Simulation summary

At the DFT-HSE06 level, CdCl2·2H2O [C2/m] shows a calculated least direct gap of 5.27 eV and a calculated band gap with spin-orbit coupling of 5.22 eV.

According to DFT-r2SCAN, AgB₂S₄O₁₆ [#2] has an elastic constant (C24) of -18.6 GPa, an elastic constant (C25) of 7.2 GPa, an elastic constant (C26) of -6.2 GPa, an elastic constant (C34) of -10.0 GPa, an elastic constant (C35) of 7.8 GPa and an elastic constant (C36) of -4.5 GPa.

According to r2SCAN+rVV10, C₁₆H₁₂Cl₃FeN₂O₂ [#2] has a net magnetic moment of 0.00 μB per atom.

At the r2SCAN+U level, RbPu(SO₄)₂ [#13] shows a nearest neighbours (S–O) of 1.45 Å, a nearest neighbours (Pu–O) of 2.39 Å and a nearest neighbours (Rb–O) of 2.99 Å.

According to DFT-r2SCAN, CaP₄O₁₁ [#64] has a mean Bader charge (Ca) of 1.71 e, a mean Bader charge (P) of 3.87 e and a mean Bader charge (O) of -1.56 e.

At the DFT-r2SCAN level, LaMg2Cu2Sn2 [R-3m] shows a reflectance (450 nm) of 52 %, a reflectance (550 nm) of 46 %, a reflectance (633 nm) of 40 % and a reflectance (650 nm) of 41 %.

According to r2SCAN+U, Cu₂FeTi₃(PO₄)₆ [#1] has a states at the Fermi level of 0.27 per eV per atom.

At the r2SCAN+rVV10 shifted to the HSE06 gap level, C₅H₁₁ClN₄O [#4] shows a refractive index at 589 nm (at 25° from c) of 1.60, a refractive index at 589 nm (along b) of 1.65 and a refractive index at 589 nm (at 20° from a) of 1.83.

According to r2SCAN+U+rVV10, K₃NaCr₂Br₉ [#164] has an effective density of valence states at 300 K of 1.8e+20 per cm³, a distance to the next valence band of its spin of 1.15 eV and a distance to the valence top of the other spin of 1.21 eV.

According to r2SCAN+rVV10, C10H8CdCl2N2 [Pban] has an electrons per atom (filled shells, N 2p) of 3.6, a band centre from the valence band top (filled shells, N 2p) of -3.92 eV, an electrons per atom (filled shells, H 1s) of 0.7, a band centre from the valence band top (filled shells, H 1s) of -5.50 eV, an electrons per atom (filled shells, Cd 4d) of 10 and a band centre from the valence band top (filled shells, Cd 4d) of -6.15 eV.

At the DFT-r2SCAN level, Ta₆NbW [#65] shows a mean Bader charge (Ta) of 0.12 e, a mean Bader charge (Nb) of 0.24 e and a mean Bader charge (W) of -0.97 e.

At the r2SCAN+U+rVV10 level, Rb₂VBr₄ [#139] shows a distance to the next valence band of its spin of 0.00 eV.